Computed values

[r²SCAN on HSE06 geometries] m-HfO2, defect pair of a Ti dopant on a Hf site and a Zr dopant on a Hf site, charge -1, spin 1/2, about C1 symmetry, nucleus: Hf with 7 O at 2.05 to 2.25 Å, 3.41 Å from the atom with the most spin (remark: hardly checked against measurements for such a metal; the isotropic part lacks core polarization): isotropic ¹⁷⁷Hf hyperfine coupling a = 7.28 MHz, axial ¹⁷⁷Hf hyperfine coupling b (A∥ = a + 2b) = 0.12 MHz
[PBEsol on HSE06 geometries] corundum (Al2O3), defect pair of a Hf dopant on an Al site and a vacant O site, charge 0, spin 1/2, about C1 symmetry, nucleus: Hf with 5 O at 2.02 to 2.34 Å, part of the defect and with the most spin (remark: hardly checked against measurements for such a metal; the orbital term is left out, and may be large; the isotropic part lacks core polarization): isotropic ¹⁷⁷Hf hyperfine coupling a = 6.99 MHz, axial ¹⁷⁷Hf hyperfine coupling b (A∥ = a + 2b) = -18.9 MHz
[HSE06] hafnon (HfSiO4), defect pair of a B dopant on a Si site and a F dopant on an O site, charge +1, spin 1/2, about Cs symmetry, nucleus: Hf with 8 O at 2.10 to 2.31 Å, 4.01 Å from the atom with the most spin (remark: the isotropic part lacks core polarization): isotropic ¹⁷⁷Hf hyperfine coupling a = -7.64 MHz, axial ¹⁷⁷Hf hyperfine coupling b (A∥ = a + 2b) = 0.77 MHz
[PBEsol on HSE06 geometries] HfZrO4 (space group Pc, monoclinic), Ag dopant on a Hf site, polar orthorhombic phase, Hf and Zr in alternate (001) planes, charge +1, spin 1, about C1 symmetry, nucleus: Hf with 7 O at 2.03 to 2.24 Å, 2.24 Å from the atom with the most spin (remark: hardly checked against measurements for such a metal; a lower, rearranged state exists; the isotropic part lacks core polarization): isotropic ¹⁷⁷Hf hyperfine coupling a = -5.19 MHz, axial ¹⁷⁷Hf hyperfine coupling b (A∥ = a + 2b) = -0.15 MHz